First-principles data

bare C54-TiSi2(001), surface Ti atom (bonded to 7 Si, and to C and Co of the adsorbate; 0.1 Å below the adsorbate-free surface's top heavy atom) beside intact adsorbed CoCp(CO)2, coverage 0.64 per nm² by r2SCAN on r2SCAN+rVV10 geometries (remark: the thin slab distorts; the surface is metastable, as it has a lower form; at best metastable, as a reacted form is lower; a bond of the surface opens) -> Bader charge of Ti (ground state) 1.33 e, Bader charge of Ti (with the core hole, counting its charge) 0.92 e
SiH2I2 adsorbed on hydroxylated hexagonal La2O3(0001), with 10.0 OH per nm², coverage 0.83 per nm², intact by r2SCAN+rVV10 (remark: partly dissociated, with a bond stretched by over 18%; distant slab atoms move, so it may depend on the cell's size; one of several forms of this termination; the surface is metastable, as it has a lower form; at best metastable, as a reacted form is lower in r2SCAN+rVV10; a bond of the surface opens) -> net Bader charge on the adsorbate 0.05 e, vacuum level shift on adsorption 1.66 eV
originally adsorbate-free Ge(100) with buckled dimer rows in p(2×2) order, with 6.3 HF nm⁻² added by adsorption, 1.28 nm² cell by r2SCAN+rVV10 (remark: a rebuilt layer, which a real surface needn't reach; from a provisional projection) -> mean H-Ge ICOHP (added H bonded to 1 Ge) -6.15 eV, mean H-Ge bond order ICOBI (added H bonded to 1 Ge) 0.93
reaction Ni(EtCp)* + H* → Ni* + EtCpH* on Al/Ni-terminated NiAl(110), EtCpH: 1-ethylcyclopentadiene by harmonic transition-state theory on RPBE//rev-vdW-DF2 (remark: only an estimate, as no saddle converged) -> log10 of the forward rate constant in s⁻¹ (200 °C, per site at unit coverages) -12.6, log10 of the forward rate constant in s⁻¹ (300 °C, per site at unit coverages) -8.3, log10 of the forward rate constant in s⁻¹ (400 °C, per site at unit coverages) -5.2, log10 of the backward rate constant in s⁻¹ (300 °C, per site at unit coverages) 7.4